Simulation summary

According to BEEF-vdW, a Cu dopant on a Pt site (CuPt) (site 2 of 3) in Pt5Al (space group C2/m) (1 in every 30 substituted) (remark: doubtful: it includes the strain energy of another functional's geometry) has a substitution energy of -0.04 eV.
At the r2SCAN meta-GGA level, O substituting for N (next to 4 Ga) in InGa3N2As2 (space group R3m) (25% O) shows a calculated gap between filled and empty levels of 0.000 eV.
According to PET-OMat-S (machine-learned potential), the (001) surface of Ag2In (space group Cmcm) (7.2 Å film) has a surface energy of 0.51 J/m2.
At the TM level, a Ta dopant on an In site (TaIn) in zinc-blende InSb (space group F-43m) (1 in every 16 substituted) (remark: doubtful: the moment doesn't fit the electron count, so bands are partly filled on this k-mesh) shows a net spin moment of the cell of 1.75 μB and a largest spin moment on one atom of 0.995 μB.